DFT results

[PBEsol ΔSCF on r2SCAN+rVV10 geometries] bare (010)-oriented β-Ga2O3 surface, surface Ga atom (bonded to 3 O, and to Cl of the adsorbate; 0.2 Å below the adsorbate-free surface's top heavy atom) beside intact adsorbed SiMe3Cl, coverage 0.73 × 10¹⁴ cm⁻² (remark: its lab check passed, but had no case like this; the surface is metastable, as it has a lower form; its calibration, in a metal, may not carry over; at best metastable, as a reacted form is lower): Ga 2p3/2 core ionization energy (relative to the vacuum level of the surface with no adsorbate, calibrated using one experimental peak) = 1123.15 eV